Calculated properties

## aqueous-phase reaction of OH⁻ and N(CH$_3$)$_4$⁺ with the silicon cluster model SiH(SiH$_3$)$_2$-SiH$_3$ that breaks the Si–Si bond, explicit solvation by 3 extra waters, 1 molar etchant in preassociated form, associative channel
ωB97M-V/C-PCM//B3LYP-D4 results
remark: this method missed its lab check; the change with temperature is unreliable
log10 of the Eyring rate per bond in s⁻¹ (80 °C, 1 mol/L of preassociated etchant): 5.8

## a regular Zn-O bond near the interface of amorphous Al2O3 on amorphous InGaZn4O7, 0.2 Å into the amorphous Al2O3 from interface 1, total charge 0, reaction: Zn-O + H2 → Zn-H + H-O
RPBE results
remark: one path at one site in one model; not checked against measurements
energy of the initial state relative to the neutral site alone and H2 in the gas: 1.08 eV
energy of the transition state relative to the neutral site alone and H2 in the gas: 2.56 eV
energy of the final state relative to the neutral site alone and H2 in the gas: 2.31 eV

## monoclinic hafnium dioxide, substitutional tin on the hafnium site (SnHf), ground-state structure at each charge state q
r²SCAN results
remark: not checked against measurements
lowest principal value of the elastic dipole (positive if it expands the crystal) (charge 0): -1.8 eV
middle principal value of the elastic dipole (positive if it expands the crystal) (charge 0): 0.0 eV
highest principal value of the elastic dipole (positive if it expands the crystal) (charge 0): 2.4 eV

## gas-phase electron-impact dissociative ionization IF$_7$ + e⁻ → F⁺ + IF$_6$ + 2e⁻
B2GP-PLYP-D3(BJ)//ωB97X-D3(BJ) results
remark: not checked against measurements
thermochemical threshold energy at 0 K: 18.77 eV

## Si(001)-(2×1), bare except at the reaction site, reaction SiH2Cl* → SiHCl* + H* (decomposition of an adsorbed fragment; the group's H moves to a surface Si atom that is three or more bonds from its site, and its Si atom bonds to a surface Si atom that is two bonds from its site) at the two atoms of one dimer (Si-SiH2Cl and Ge-Cl), slab model with a 2.36 nm² lateral cell
transition-state theory on r2SCAN+rVV10 results
remark: this method missed its lab check on barriers; a bare dimer is flat rather than buckled in some state; a spin crossing wasn't calculated; its electronic state is in doubt
log10 of the rate constant of crossing the barrier in s⁻¹ (400 °C): 6.7
log10 of the rate constant of crossing the barrier in s⁻¹ (600 °C): 8.1
log10 of the rate constant of crossing the barrier in s⁻¹ (800 °C): 9.0
log10 of the rate constant of crossing the barrier in s⁻¹ (1000 °C): 9.7

## hexagonal wurtzite ZnO(0001) surface hydroxylated with 5.6 bridge-bonded OH per nm², reaction O-InMe2* + H2O → O-InMe(OH)* + CH4 (co-reactant's ligand exchange; following O-H* + InMe3 → O-InMe2* + CH4; the grafted In is bonded to one O and one OH of the surface), slab model with a 1.08 nm² lateral cell
HSE06-D3(BJ)//r2SCAN+rVV10 results
remark: r2SCAN+rVV10 missed its lab check on barriers; the polar slab has an unscreened field
activation barrier (from the adsorbed state): 1.15 eV
transition-state energy (relative to the separated reactants): -0.01 eV
reverse barrier (from the adsorbed products): 1.41 eV

## AlIr (Pm-3m, No. 221), freestanding 3.03 nm thick membrane with (111) surface orientation, made, 35 atomic layers thick, Al-terminated top and bottom, current in the [1-21] direction at 300 K
PBEsol + non-self-consistent spin-orbit coupling on rescaled r2SCAN geometries results
remark: not checked against measurements
ballistic conductance per width: 11.6 G₀/nm
ballistic conductance per cross-sectional area: 0.297 ×10¹⁵ S/m²
ratio to the bulk's ballistic conductance per area: 0.958
ratio to the bulk's conductivity (at the same constant relaxation time): 0.782

## cerium-doped Hf$_{0.5}$Zr$_{0.5}$O$_2$ in the polar Pca2_1 phase, Ce on 6.25% of cation sites, (001) epitaxial film, biaxial strain of -1%, alloy modelled by one Hf$_{15}$Zr$_{15}$Ce$_2$O$_{64}$ SQS, spatially uniform switching by oxygen transit through the metal planes, via Pbcm
r2SCAN+rVV10 results
volume per cation site (at the transition state): 33.00 Å³
calculated band gap (at the transition state): 2.34 eV

## S at the Σ5 (210)[001] symmetric tilt boundary in body-centred cubic Mo, number of solute atoms per unit GB area = 1.13 nm⁻²
r²SCAN results
remark: this method missed its lab check
segregation energy from its most stable site in bulk Mo (negative if bound) (most stable site): -2.70 eV

## H diffusion along the coincidence interface of Rh(111) with Al-terminated α-Al2O3(0001), coincidence-site match of 3:1 surface cells, θ = 30°, Al$_2$O$_3$ strain -2.2%, -2.2%
RPBE results
remark: the same calculation in r2SCAN missed its lab check; an idealized interface; the cell's two interfaces act on each other across the thin layer
segregation energy from its most stable site in bulk Rh (negative if bound): -0.02 eV

## wurtzite AlN with 8.33% In on the cation sublattice, (0001) film, +2% biaxial strain, one Al$_{44}$In$_4$N$_{48}$ SQS
r²SCAN results
remark: not checked against measurements
lattice constant a: 3.205 Å
lattice constant c: 4.984 Å

## antimony–hafnium neutral-atom pair in isolation, b = 0 trajectory on the lowest electronic state found, as a function of relative translational energy
scalar-relativistic Hartree-Fock results
remark: not checked against measurements; lacks spin-orbit coupling, which matters here
distance of closest approach (at 1 eV): 2.278 Å
distance of closest approach (at 3 eV): 2.102 Å
distance of closest approach (at 10 eV): 1.856 Å
distance of closest approach (at 30 eV): 1.577 Å
distance of closest approach (at 100 eV): 1.259 Å

## gaseous TaO, name: tantalum monoxide
B2GP-PLYP-D3(BJ)//ωB97X-D3(BJ) results
remark: not checked against measurements
vertical ionization energy: 7.88 eV
adiabatic ionization energy: 7.89 eV

## amorphous Si$_{40}$O$_{70}$ cell representing SiOₓ at x = 1.75, reaction Si-Si + H2O → Si-OH + H-Si of one molecule with one Si-Si bond, at one 2.32 Å bond picked for a low transition state and as typical, with the attacked Si bonded to 3 O and 1 Si, and the leaving Si to 3 O and 1 Si at angles of 103°, 111° and 119° to the bond
rev-vdW-DF2 on r2SCAN+rVV10 geometries results
remark: barely checked against measurements; the glass is a bond-switching model; other bonds change too; probably about 0.2 eV too low, to judge by coupled cluster on molecules
transition-state energy (relative to the free gas and the empty glass): 1.57 eV
activation barrier (from the molecule's lowest state beside the bond): 1.99 eV

## rhodium monosilicide (Pnma, No. 62), oxygen displaced off-center from the rhodium lattice site
GGA-PBEsol results
remark: not checked against measurements
formation energy relative to that of O's most stable site (extreme Rh-rich limit, where a native defect costs no energy): 1.85 eV
formation energy relative to that of O's most stable site (extreme Si-rich limit, where a native defect costs no energy): 0.00 eV
formation energy relative to that of O's most stable site (chemical potentials midway between their two extremes): 0.00 eV

## H-terminated Si(001)-(2×1) with rebonded SB steps, reaction H* + H* → H2(g) (recombinative desorption) at two neighbouring rebonded atoms at a step's foot (Si-H and Si-H), slab model with a 4.73 nm² lateral cell
transition-state theory on ωB97M-V//r2SCAN+rVV10 results
remark: r2SCAN+rVV10 missed its lab check on barriers
log10 of the rate constant of crossing the barrier in s⁻¹ (400 °C): -6.7
log10 of the rate constant of crossing the barrier in s⁻¹ (600 °C): -1.9
log10 of the rate constant of crossing the barrier in s⁻¹ (800 °C): 1.1
log10 of the rate constant of crossing the barrier in s⁻¹ (1000 °C): 3.2